Relaxed structures from a DFT study of a vacancy of As next to interstitial H in InGaAs2 (P-4m2); In and Ga in alternate (001) planes (the real alloy is mostly random)

They can include metastable forms, forms that only their symmetry keeps from distorting, and reference structures, such as a clean host or a free molecule. Many lattices were held, and may come from another functional. Learned potentials proposed many of the starting structures, and made any amorphous part.

A supercell with the defect (31 As, 16 Ga, 1 H and 16 In atoms, charge +2), relaxed in r2SCAN:
64
Lattice="8.306 -8.306 0 8.306 8.306 0 0 0 11.8449" pbc="T T T"
In 4.178 -0.001 0.015
In 8.272 0.037 0.021
In 12.492 0.038 0.019
In 16.586 -0.001 0.016
In 8.477 -4.132 0.08
In 12.29 -4.133 0.08
As 8.329 -6.241 1.607
As 4.16 -2.077 1.6
As 8.327 -2.036 1.609
As 12.438 -2.035 1.607
As 4.131 2.065 1.607
As 8.298 2.107 1.604
As 12.467 2.107 1.604
As 8.299 6.229 1.6
Ga 6.231 -6.219 2.96
Ga 6.232 -2.1 2.958
Ga 10.383 -2.033 2.981
Ga 2.077 2.015 2.985
Ga 6.228 2.087 2.961
Ga 10.383 2.089 2.958
Ga 6.226 6.206 2.958
Ga 10.382 6.197 2.957
As 6.242 -4.161 4.334
As 10.383 -4.162 4.27
As 2.077 -0.048 4.341
As 6.224 -0.008 4.306
As 10.383 0.029 4.342
As 14.541 -0.009 4.305
As 6.216 4.145 4.334
As 10.382 4.142 4.332
In 4.159 -4.145 5.916
In 8.353 -4.144 5.881
In 12.412 -4.144 5.882
In 4.167 -0.045 5.909
In 8.289 0.059 5.909
In 12.477 0.059 5.909
In 8.3 4.161 5.915
In 8.292 8.26 5.908
As 8.287 -6.225 7.492
As 4.17 -2.096 7.54
As 8.293 -2.074 7.496
As 12.473 -2.073 7.497
As 4.172 2.081 7.494
As 8.29 2.104 7.539
As 12.475 2.104 7.539
As 8.289 6.21 7.539
Ga 10.383 -1.591 8.604
Ga 2.076 1.567 8.571
Ga 6.241 -2.084 8.912
Ga 14.526 -2.082 8.912
Ga 6.223 2.062 8.912
Ga 10.382 2.142 8.876
Ga 14.544 2.063 8.912
Ga 10.383 6.148 8.87
As 6.228 -0.011 10.248
As 14.537 -0.009 10.248
As 6.396 -4.164 10.267
As 2.076 -0.116 10.287
As 10.382 0.105 10.303
As 6.064 4.143 10.266
As 10.383 4.149 10.292
H 10.383 -4.14 11.279
In 4.234 -4.136 11.839
In 8.225 4.17 11.84

A supercell with the defect (31 As, 16 Ga, 1 H and 16 In atoms, charge +2), relaxed in HSE06:
64
Lattice="8.306 -8.306 0 8.306 8.306 0 0 0 11.8449" pbc="T T T"
In 4.181 -0.004 0.012
In 8.271 0.037 0.019
In 12.494 0.039 0.019
In 16.584 -0.005 0.011
In 8.471 -4.132 0.096
In 12.294 -4.133 0.096
As 8.33 -6.247 1.604
As 4.162 -2.077 1.596
As 8.327 -2.031 1.609
As 12.438 -2.03 1.608
As 4.13 2.059 1.605
As 8.298 2.107 1.6
As 12.468 2.108 1.6
As 8.297 6.229 1.596
Ga 6.231 -6.219 2.961
Ga 6.231 -2.098 2.961
Ga 10.383 -2.032 2.982
Ga 2.076 2.013 2.985
Ga 6.228 2.087 2.961
Ga 10.383 2.089 2.958
Ga 6.227 6.208 2.961
Ga 10.383 6.199 2.955
As 6.243 -4.16 4.34
As 10.383 -4.162 4.272
As 2.077 -0.048 4.346
As 6.224 -0.007 4.309
As 10.383 0.03 4.346
As 14.541 -0.007 4.309
As 6.216 4.146 4.34
As 10.383 4.144 4.335
In 4.158 -4.147 5.916
In 8.354 -4.147 5.88
In 12.411 -4.147 5.88
In 4.168 -0.047 5.908
In 8.288 0.057 5.905
In 12.478 0.058 5.906
In 8.301 4.159 5.917
In 8.291 8.258 5.907
As 8.287 -6.228 7.485
As 4.17 -2.096 7.537
As 8.291 -2.073 7.488
As 12.474 -2.073 7.488
As 4.172 2.079 7.486
As 8.29 2.103 7.536
As 12.475 2.103 7.536
As 8.289 6.21 7.537
Ga 10.383 -1.577 8.593
Ga 2.076 1.561 8.568
Ga 6.241 -2.084 8.911
Ga 14.524 -2.084 8.911
Ga 6.221 2.066 8.911
Ga 10.382 2.142 8.877
Ga 14.544 2.066 8.911
Ga 10.383 6.146 8.872
As 6.229 -0.009 10.249
As 14.536 -0.009 10.249
As 6.4 -4.162 10.273
As 2.077 -0.117 10.291
As 10.382 0.107 10.307
As 6.059 4.144 10.273
As 10.382 4.149 10.297
H 10.382 -4.137 11.287
In 4.235 -4.137 11.838
In 8.224 4.169 11.838

A supercell with the defect (31 As, 16 Ga, 1 H and 16 In atoms, charge +2), relaxed in PBEsol:
64
Lattice="8.306 -8.306 0 8.306 8.306 0 0 0 11.8449" pbc="T T T"
In 4.181 0.002 0.009
In 8.27 0.042 0.02
In 12.494 0.042 0.02
In 16.583 0.002 0.01
In 8.479 -4.128 0.087
In 12.288 -4.127 0.087
As 8.326 -6.241 1.608
As 4.16 -2.072 1.598
As 8.325 -2.028 1.611
As 12.44 -2.028 1.611
As 4.133 2.065 1.607
As 8.298 2.112 1.604
As 12.467 2.113 1.604
As 8.299 6.234 1.598
Ga 6.229 -6.221 2.962
Ga 6.231 -2.1 2.959
Ga 10.382 -2.036 2.98
Ga 2.077 2.005 2.982
Ga 6.23 2.085 2.962
Ga 10.382 2.086 2.957
Ga 6.229 6.205 2.959
Ga 10.383 6.196 2.954
As 6.241 -4.161 4.335
As 10.382 -4.168 4.263
As 2.077 -0.054 4.344
As 6.223 -0.009 4.308
As 10.382 0.028 4.343
As 14.542 -0.009 4.307
As 6.217 4.145 4.336
As 10.383 4.142 4.33
In 4.157 -4.144 5.914
In 8.355 -4.144 5.877
In 12.41 -4.143 5.878
In 4.166 -0.046 5.911
In 8.29 0.059 5.911
In 12.475 0.059 5.91
In 8.302 4.163 5.915
In 8.293 8.26 5.911
As 8.282 -6.224 7.486
As 4.169 -2.097 7.54
As 8.291 -2.074 7.492
As 12.474 -2.073 7.492
As 4.177 2.083 7.486
As 8.292 2.107 7.537
As 12.474 2.107 7.537
As 8.29 6.21 7.54
Ga 10.382 -1.585 8.606
Ga 2.077 1.554 8.561
Ga 6.241 -2.089 8.91
Ga 6.224 2.063 8.91
Ga 10.383 2.139 8.875
Ga 14.541 2.063 8.909
Ga 10.382 6.142 8.869
Ga 6.218 6.218 8.91
As 6.23 -0.012 10.244
As 14.534 -0.011 10.244
As 6.4 -4.166 10.269
As 2.076 -0.127 10.288
As 10.382 0.113 10.309
As 6.06 4.141 10.268
As 10.383 4.147 10.295
H 10.383 -4.136 11.296
In 4.237 -4.132 11.838
In 8.222 4.174 11.838

A supercell with the defect (31 As, 16 Ga, 1 H and 16 In atoms, charge +2), relaxed in RPBE:
64
Lattice="8.306 -8.306 0 8.306 8.306 0 0 0 11.8449" pbc="T T T"
In 8.505 -4.129 0.031
In 12.258 -4.128 0.03
In 4.19 0.008 0.016
In 8.268 0.035 0.032
In 12.498 0.035 0.031
In 16.576 0.008 0.016
As 8.329 -6.223 1.595
As 4.161 -2.072 1.6
As 8.327 -2.051 1.6
As 12.439 -2.051 1.6
As 4.13 2.083 1.594
As 8.298 2.113 1.606
As 12.467 2.113 1.606
As 8.298 6.235 1.6
Ga 6.232 -6.218 2.96
Ga 6.232 -2.108 2.958
Ga 10.383 -2.038 2.974
Ga 2.077 2.003 2.973
Ga 6.227 2.089 2.959
Ga 10.383 2.08 2.961
Ga 6.227 6.199 2.959
Ga 10.382 6.199 2.955
As 6.242 -4.164 4.342
As 10.383 -4.171 4.257
As 2.076 -0.048 4.344
As 6.221 -0.01 4.305
As 10.381 0.019 4.346
As 14.542 -0.01 4.306
As 6.217 4.143 4.341
As 10.383 4.141 4.328
In 4.154 -4.141 5.917
In 8.36 -4.14 5.878
In 12.406 -4.14 5.878
In 4.164 -0.023 5.92
In 8.287 0.049 5.917
In 12.474 0.049 5.918
In 8.306 4.165 5.917
In 8.295 8.283 5.921
As 8.284 -6.203 7.508
As 4.166 -2.088 7.538
As 8.29 -2.085 7.507
As 12.475 -2.085 7.507
As 4.176 2.103 7.508
As 8.297 2.104 7.538
As 12.468 2.104 7.538
As 8.294 6.218 7.538
Ga 10.383 -1.636 8.645
Ga 2.077 1.591 8.603
Ga 6.232 -2.089 8.91
Ga 6.234 2.062 8.911
Ga 10.383 2.124 8.883
Ga 14.532 2.062 8.911
Ga 10.383 6.148 8.873
Ga 6.227 6.216 8.909
As 6.234 -0.013 10.243
As 14.532 -0.014 10.243
As 6.395 -4.166 10.263
As 2.077 -0.12 10.305
As 10.383 0.094 10.323
As 6.063 4.14 10.264
As 10.383 4.143 10.297
H 10.381 -4.13 11.164
In 4.238 -4.131 11.838
In 8.22 4.175 11.838
